Calculated properties

According to DFT (LDA), rhombohedral CaTiCl6 (R-3) has a bulk modulus of 30 GPa.
According to PET-OMAD-S+D3(BJ) (machine-learned potential), cubic SnHg3S4 (P-43m) has a volume of 26.3 Å³ per atom.
At the PET-OMat-S (machine-learned potential) level, tetragonal LiAgTlAlS4 (I-4) shows a lowest optical phonon at the zone centre (negative if imaginary) of 46.81 cm⁻¹.
According to DFT-r2SCAN, URe2 (Cmcm) (+3% biaxial strain in the (001) plane) has a density of states within about 0.4 eV of the Fermi level of 1.556 states/eV per atom, an energy relative to the unstrained cell of 28.47 meV/atom and a mean in-plane stress, positive in tension of 8.284 GPa.
At the SevenNet-0 (machine-learned potential) level, VNbFe4 (F-43m) shows a bulk modulus of 149 GPa.
According to rSCAN, V3Mo3Sb2 (R32) has a density of states within about 0.2 eV of the Fermi level of 0.628 states/eV per atom.
According to r²SCAN+rVV10, monoclinic C14H24N2NiO15P4 (C2/c) (external pressure of 1.5 GPa) has a lattice constant a of 18.50 Å, a lattice constant b of 17.19 Å, a lattice constant c of 6.969 Å, a density of 2.057 g/cm³, a mean distance to the nearest neighbour of 1.170 Å and a shortest distance from N to its first shell of neighbours of 1.330 Å.
According to r²SCAN+D4, monoclinic LiH3O2 (C2/m) ((001) biaxial strain, ε = +0.75%) has a hole mass (harmonic mean over directions) of 3.421 m_e.
At the mBEEF level, Pb2HgO2Cl2 (C2/m) (remark: doubtful: it includes the strain energy of another functional's geometry) shows a formation energy of -1.10 eV per atom.
According to PBEsol+SOC, monoclinic Hf2Co3Ni4 (C2/m) has a magnetic moment of 0.33 μB per atom.
At the AM05 level, monteponite (cadmium oxide) (at the lattice parameters of CaO) shows a density of states within about 0.2 eV of the Fermi level of 0.287 states/eV per atom and a mean Fermi velocity of 2.179 10⁵ m/s.
According to DFT-HSE06, tetragonal NpAsTe (P4/nmm) has a density of states within about 0.2 eV of the Fermi level of 0.606 states/eV per atom, a spin polarisation near the Fermi level of 76.36 % and a largest spin moment on one atom of 3.321 μB.